According to r²SCAN+U, manganese(II) selenate (MnSeO4) (Pnma, orthorhombic) has a gap slope with pressure of -27.5 meV/GPa, a calculated gap slope with log volume of 1.60 eV, a calculated least direct gap slope with log volume of 1.62 eV, a log moment slope with log volume of 0.06 and a hydrostatic bulk modulus of 58.2 GPa.
According to r²SCAN+rVV10, PtB2S4O16 (P-1) has a gap slope with pressure of 31.7 meV/GPa, a calculated gap slope with log volume of -0.67 eV, a calculated least direct gap slope with log volume of -0.72 eV and a hydrostatic bulk modulus of 21.2 GPa.
According to r²SCAN+rVV10, CH3NH3AsO2·H2O (P21) has a gap slope with pressure of 21.0 meV/GPa, a calculated gap slope with log volume of -0.45 eV, a calculated least direct gap slope with log volume of -0.29 eV and a hydrostatic bulk modulus of 21.7 GPa.
At the r²SCAN+rVV10 level, ordered Rb2Se0.5S0.5 (P4/mmm, tetragonal) shows a gap slope with pressure of 110 meV/GPa, a calculated gap slope with log volume of -1.93 eV, a calculated least direct gap slope with log volume of -1.81 eV and a hydrostatic bulk modulus of 17.5 GPa.
According to r²SCAN+rVV10, C8H8O4F2 (P-1, triclinic) has a gap slope with pressure of -54.6 meV/GPa, a calculated gap slope with log volume of 0.86 eV, a calculated least direct gap slope with log volume of 0.75 eV and a hydrostatic bulk modulus of 15.8 GPa.
At the r2SCAN level, La3MgAlS7 (lanthanum magnesium aluminum sulfide) (P63, hexagonal) shows a gap slope with pressure of -44.6 meV/GPa, a calculated gap slope with log volume of 2.59 eV, a calculated least direct gap slope with log volume of 2.02 eV and a hydrostatic bulk modulus of 58.0 GPa.
According to r²SCAN+U, CaSc2VO6 (P1) has a gap slope with pressure of -7.6 meV/GPa, a calculated gap slope with log volume of 1.26 eV, a calculated least direct gap slope with log volume of 1.27 eV, a log moment slope with log volume of 0.37 and a hydrostatic bulk modulus of 166 GPa.
According to r2SCAN, Bi2P4O13 (C2/c, monoclinic) has a gap slope with pressure of 58.1 meV/GPa, a calculated gap slope with log volume of -2.88 eV, a calculated least direct gap slope with log volume of -1.84 eV and a hydrostatic bulk modulus of 49.5 GPa.
According to r²SCAN+U, potassium tetrafluoroferrate(III) (KFeF4) (Cmcm, orthorhombic) has a gap slope with pressure of -15.0 meV/GPa, a calculated gap slope with log volume of 0.66 eV, a calculated least direct gap slope with log volume of 0.67 eV, a log moment slope with log volume of 0.01 and a hydrostatic bulk modulus of 43.9 GPa.
At the r2SCAN level, Ti3O5(SeO3) (P1) shows a gap slope with pressure of -17.9 meV/GPa, a calculated gap slope with log volume of 1.36 eV, a calculated least direct gap slope with log volume of 1.42 eV and a hydrostatic bulk modulus of 75.7 GPa.
According to r²SCAN+rVV10, Ba2GeP2 (P21/c, monoclinic) has a gap slope with pressure of -8.5 meV/GPa, a calculated gap slope with log volume of 0.36 eV, a calculated least direct gap slope with log volume of 0.44 eV and a hydrostatic bulk modulus of 41.9 GPa.
At the r²SCAN+rVV10 level, C16H12NiO12 (P-1, triclinic) shows a gap slope with pressure of -117 meV/GPa, a calculated gap slope with log volume of 2.56 eV, a calculated least direct gap slope with log volume of 2.56 eV, a log moment slope with log volume of -0.02 and a hydrostatic bulk modulus of 21.8 GPa.
At the r2SCAN level, Tl2SiF6 (Fm-3m) shows a gap slope with pressure of -55.4 meV/GPa, a calculated gap slope with log volume of 1.42 eV, a calculated least direct gap slope with log volume of 1.42 eV and a hydrostatic bulk modulus of 25.7 GPa.
According to r2SCAN, Ba2(OH)2BrCl (P3m1, trigonal) has a gap slope with pressure of 61.7 meV/GPa, a calculated gap slope with log volume of -1.94 eV, a calculated least direct gap slope with log volume of -3.29 eV and a hydrostatic bulk modulus of 31.4 GPa.
At the r²SCAN+rVV10 level, Tl3PbCl5 (P41) shows a gap slope with pressure of -108 meV/GPa, a calculated gap slope with log volume of 2.80 eV, a calculated least direct gap slope with log volume of 2.80 eV and a hydrostatic bulk modulus of 26.0 GPa.
According to r²SCAN+rVV10, C4H8Cl2CuN2O4 (C2/c, monoclinic) has a gap slope with pressure of -32.7 meV/GPa, a calculated gap slope with log volume of 0.76 eV, a calculated least direct gap slope with log volume of 0.75 eV, a log moment slope with log volume of 0.00 and a hydrostatic bulk modulus of 23.3 GPa.
At the r2SCAN level, AlTiTaO6 (aluminum titanium tantalum oxide) (P42nm, tetragonal) shows a gap slope with pressure of 4.0 meV/GPa, a calculated gap slope with log volume of -0.95 eV, a calculated least direct gap slope with log volume of -0.95 eV and a hydrostatic bulk modulus of 237 GPa.
According to r²SCAN+rVV10, LiCl5 (Cm) has a gap slope with pressure of -154 meV/GPa, a calculated gap slope with log volume of 1.76 eV, a calculated least direct gap slope with log volume of 1.29 eV and a hydrostatic bulk modulus of 11.4 GPa.
At the r2SCAN level, calcium hydrogen difluoride (Ca(HF2)2) (Fddd, orthorhombic) shows a gap slope with pressure of 90.8 meV/GPa, a calculated gap slope with log volume of -5.15 eV, a calculated least direct gap slope with log volume of -5.15 eV and a hydrostatic bulk modulus of 56.7 GPa.
According to r2SCAN, lanthanum calcium oxoborate (Ca4LaO(BO3)3) (Cm, monoclinic) has a gap slope with pressure of 52.7 meV/GPa, a calculated gap slope with log volume of -5.40 eV, a calculated least direct gap slope with log volume of -5.40 eV and a hydrostatic bulk modulus of 103 GPa.
According to r²SCAN+rVV10, C14H9ClN2O2 (P21, monoclinic) has a gap slope with pressure of -43.1 meV/GPa, a calculated gap slope with log volume of 0.49 eV, a calculated least direct gap slope with log volume of 0.41 eV and a hydrostatic bulk modulus of 11.3 GPa.
According to r²SCAN+U, ZnNiTiO4 (zinc nickel titanium oxide) (Imma, orthorhombic) has a gap slope with pressure of -7.6 meV/GPa, a calculated gap slope with log volume of 1.39 eV, a calculated least direct gap slope with log volume of 1.47 eV, a log moment slope with log volume of 0.03 and a hydrostatic bulk modulus of 182 GPa.
At the r²SCAN+rVV10 level, C12H18NiO4 (P-1, triclinic) shows a gap slope with pressure of -37.5 meV/GPa, a calculated gap slope with log volume of 0.44 eV, a calculated least direct gap slope with log volume of 0.39 eV and a hydrostatic bulk modulus of 11.6 GPa.
At the r²SCAN+rVV10 level, ordered CdTe0.75Se0.25 (P-43m, cubic) shows a gap slope with pressure of 54.6 meV/GPa, a calculated gap slope with log volume of -2.47 eV, a calculated least direct gap slope with log volume of -2.47 eV and a hydrostatic bulk modulus of 45.2 GPa.